Computed values

LDA run on Ca10CuAg (space group I4/mmm) finished: formation energy = 0.0 eV/atom
PET-MAD-S 1.6 (machine-learned potential) run on GaSc2Al2N5 (space group C2) finished: K0 = 173 GPa
BEEF-vdW run on L12 titanium trialuminide (space group Pm-3m, no. 221) finished: average volume per atom = 16 Å3/atom
GGA-PBEsol run on CaZnSn (space group P6_3mc, no. 186) finished: D(E) averaged from about 0.2 eV below to about 0.2 eV above EF = 0.121 states/eV per atom
GGA-PBEsol run on GeSn4C (space group Cm, no. 8), under an applied pressure of 1.5 GPa finished: average volume per atom = 25 Å3/atom
GGA-PBEsol run on lanthanum oxide (space group R-3c, no. 167) finished: polycrystalline shear modulus in the Voigt-Reuss-Hill approximation = 41.70 GPa, VRH-averaged elastic modulus E = 110.7 GPa, ΔE relative to P-3m1 = 53.84 meV per atom, Hill-averaged Poisson ratio = 0.327, longitudinal sound speed in the polycrystalline material = 5.078 km s⁻¹
GGA-PBEsol run on Hf6CuAg5 (space group Cmm2) finished: formation energy = -0.1 eV/atom
sX-LDA run on ZrSn3Se8 (space group R-3m, no. 166) finished: calculated direct band gap = 0.259 eV
GGA-PBEsol run on Ag2AuCoO4 (space group Pm, no. 6), cell parameters taken from Na2AuCoO4 finished: magnetic moment = 0.0 Bohr magnetons per atom
rVV10 run on Ta2WMoSe8 (space group P3m1) finished: min. optical phonon freq. at Γ (imag. as negative) = 12.47 cm-1
SCAN run on VFeCoGa (space group F-43m, no. 216), under biaxial strain of +1.6% in the (001) plane (remark: doubtful) finished: D(E) averaged from about 0.2 eV below to about 0.2 eV above EF = 0.482 states/eV per atom, Fermi-surface average of vF = 2.160 10⁵ m/s, spin polarisation near the Fermi level = 77.16 %, largest single-site spin moment (m_max) = 1.021 Bohr magnetons
PET-OMAD-S (machine-learned potential) run on Sc2InAlN4 (space group R3m, no. 160), under biaxial strain of +1.5% in the (0001) plane finished: average volume per atom = 11 Å3/atom